First-principles data

With harmonic transition-state theory on RPBE//rev-vdW-DF2, we obtain for the reaction Mo(PhEt)2* → Mo(cyclo[C(CHCH3)CHCHCHCHCH])(PhEt)* + H* on Mo(110) precovered with 9.1 O per nm² (1.75 nm² cell, PhEt: ethylbenzene) (remark: any barrier to entering the layer is left out) a log10 of the reactive sticking coefficient at 300 °C, neglecting site blocking by the layer of -20.8.
With PBE0-D3(BJ), we obtain for the gas-phase reaction IrCl(CO)3 → IrCl(CO)2 + CO (remark: not checked against measurements) a reaction enthalpy at 298 K of 150.9 kJ/mol and a ΔS<sub>rxn</sub> (298 K, 1 bar) of 150 J/(mol K).
With optB88-vdW//r²SCAN+rVV10, we obtain for the reaction O-H* + RuCp2 → O-Ru(C5H5)* + CpH (RuCp2 = bis(cyclopentadienyl)ruthenium) at a full inhibitor layer of (dimethylamino)trimethylsilane (bound by SiMe3(NMe2) + H* → SiC3H9* + C2H7N; 2.8 per nm²) on amorphous SiO<sub>2</sub> with 4.1 OH per 100 Å² of surface (1.45 nm² of surface per supercell) (remark: not checked against measurements; one patch of a glass that a learned potential made; the slab has a lower form) an apparent activation energy relative to the separated reactants of 3.07 eV, an activation energy from the adsorbed state of 3.79 eV, a shift of the transition-state energy by the inhibitor, inhibited less uninhibited surface, each at its best site of 2.82 eV, an energy change of reaction from isolated reactants to adsorbed products of 2.20 eV and a net reaction energy with reactants and products at infinite separation of 1.99 eV.
With r²SCAN, we obtain for an In atom (neighbours O at 2.09, 2.09, 2.21 and 2.27 Å; nearest metal In at 3.10 Å; 1.9 Å from the defect) with the most spin in its sphere at an O vacancy (charge +1; the missing O was bonded to 2 In and 1 Zn; nearest metals In at 1.9 Å, In at 2.2 Å, Zn at 2.5 Å, Ga at 3.4 Å and Ga at 3.6 Å) in a-InGaZnO<sub>4</sub> (remark: not checked against measurements; a learned potential made the glass; this method's Ga and In couplings were 30 to 70% too small in two measured radicals; the isotropic part lacks core polarization; this form is never the stable one in HSE06) an A<sub>iso</sub>(¹¹⁵In) of 3571 MHz, a ¹¹⁵In A-tensor principal value (smallest by absolute value) of 3495 MHz, a middle eigenvalue of the In-115 hyperfine matrix (ordered by magnitude) of 3502 MHz and an A<sub>max</sub>(¹¹⁵In) (hyperfine principal value of largest magnitude) of 3717 MHz.
Calculations on an O vacancy near the interface of La-doped HfO2/SiO2 on Si(001) (0.2 Å into the amorphous HfO2 from interface 2, the first interface of SiO2 with HfO2, total charge 0, reaction: the O vacancy + H2 → 2 H on its cations) with HSE06 (remark: one path at one site in one model; the bonds that change differ from those named; not checked against measurements) yield an energy barrier from the initial state to the transition state of 0.29 eV, an E<sub>TS</sub> − E<sub>FS</sub> of 0.66 eV and a reaction energy of -0.37 eV.
With r²SCAN, we obtain for polar orthorhombic (Pca21) HfO<sub>2</sub> with La on 6.25% of the cation sites and Mo on 3.12% of the cation sites (stress-free, single Hf<sub>29</sub>La<sub>2</sub>MoO<sub>64</sub> special quasirandom structure, lowest-barrier path found without constraints for polarization reversal in 32 formula units) (remark: not checked against measurements) a ferroelectric switching energy barrier of 32.6 meV per formula unit.
With HSE06 on r²SCAN geometries, we obtain for an extra ruthenium atom in amorphous SiOₓ where x = 1.5 (charge state +1, E<sub>F</sub> at midgap, averaged over the lowest-energy site of each cell) (remark: not checked against measurements; the glass is a bond-switching model) an E<sub>sol</sub> (ref. free Ru atom) of -2.91 eV.
Calculations on the fcc Cu(111) / L12 Al3Lu(111) junction (listed bottom to top, common cell with 16:3 surface unit cells, peak strain 0.4%, successive crystals' close-packed directions rotated 30°) with PBEsol (remark: the same calculation in r2SCAN missed its lab check; an idealized interface) yield an adhesion work of Al<sub>3</sub>Lu atop Cu of 2.74 J/m².